Simulation summary

| crystal | space group | system | functional | remark | substitution energy [eV] |
|---|---|---|---|---|---|
| Ru6IrAg | P4/mmm | Pt substituting for Ag, 1 in 4 | r2SCAN+SOC | - | -2.16 |
| Cd6HgSe3Te4 | Imm2 | Sb substituting for Te (site 1 of 4), 1 in 8 | DFT (PBEsol) | - | 1.54 |
| As3 Ge3 La10 | P-62m | Si_{Ge}, sublattice concentration 1/6 | hybrid DFT (HSE06) | doubtful: it includes the strain energy of another functional's geometry | 0.42 |
| Cd3 Se1 Te5 Zn3 | P1 | Ag_{Cd} (site 2 of 3), sublattice concentration 1/6 | r2SCAN+D3(BJ)-ATM+SOC | doubtful: it includes the strain energy of another functional's geometry | 1.26 |
| Mg1 Pb2 S4 Sn1 | P-1 | Bi_{Mg}, sublattice concentration 1/4 | PET-MAD-S 1.6 (machine-learned potential) | - | 2.77 |
| B4 Nb3 | C2/m | Ta_{Nb} (7-fold site), sublattice concentration 1/15 | hybrid DFT (HSE06) | - | 0.00 |
| In1 Ir1 Y4 | F-43m | Ru_{Ir}, sublattice concentration 1/4 | hybrid DFT (HSE06) | - | 1.19 |
| TeAsCl | - | O substituting for Cl in a sheet, 1 in 12 | hybrid DFT (HSE06) | doubtful: it includes the strain energy of another functional's geometry | 0.61 |
| Bi1 K4 Rb2 Sb1 | P-6m2 | Ba_{Rb} (next to 3 Bi and 6 K), sublattice concentration 1/6 | DFT (r2SCAN) | - | -0.49 |
| S2 Se4 Ti1 Zr2 | P3m1 | Nb_{Zr} (next to 6 Se), sublattice concentration 1/8 | r2SCAN+D3(BJ) | - | 1.92 |
| Au2Zn2Al | P2/c | Ge substituting for Al, 1 in 6 | hybrid DFT (HSE06) | - | 1.03 |
| Al1 B1 Cu2 S4 | I-4 | Sn_{Al}, sublattice concentration 1/4 | DFT (LDA) | doubtful: it includes the strain energy of another functional's geometry | 3.08 |